Task: estimate the DFT (r2SCAN) result for a missing tin atom in rutile tin dioxide (charge -4) (remark: such values missed their lab check, which had only other elements).
Answer: mean initial-state Sn 3d binding energy shift of 2 atoms at 3.1 Å from the defect centre, relative to the pristine crystal -1.97 eV, initial-state ΔEB(Sn 3d) w.r.t. perfect crystal (avg. of 4 atoms at r = 3.7 Å from defect center, lower-valued of 2 site types at this r) -1.49 eV and average initial-state Sn 3d core-level shift (CLS, binding-energy scale) from pristine bulk for 4 atoms in the shell 3.7 Å from the defect center, higher in value of the shell's 2 environments -1.42 eV